1. WMoO6 (P4/n): PET-OMat-S (machine-learned potential) (remark: without LO-TO splitting) highest optical phonon frequency at Γ 983 cm-1
2. AlInPSb (Pmm2): MACE-MPA-0 (machine-learned potential) (remark: without LO-TO splitting) highest optical phonon frequency at Γ 360 cm-1
3. ScAlO3 (scandium orthoaluminate) (Cm): MACE-MPA-0+D3(BJ) (machine-learned potential) (remark: without LO-TO splitting) highest optical phonon frequency at Γ 803 cm-1
4. SnZnTe2, 2D form, ε_biax = +3% in plane: GGA-PBE (remark: without LO-TO splitting) highest optical phonon frequency at Γ 179 cm-1
5. HgZn2S2Se (P3m1): GGA-PBEsol (remark: without LO-TO splitting) highest optical phonon frequency at Γ 323 cm-1
6. In2PSb (P-4m2): GGA-PBE (remark: without LO-TO splitting) highest optical phonon frequency at Γ 260 cm-1
7. NaCdBO3 (C2/c): SevenNet-l3i5+D3(BJ) (machine-learned potential) (remark: without LO-TO splitting) highest optical phonon frequency at Γ 1195 cm-1
8. ZrSSe (P3m1): PBE+D3(BJ) (remark: without LO-TO splitting) highest optical phonon frequency at Γ 309 cm-1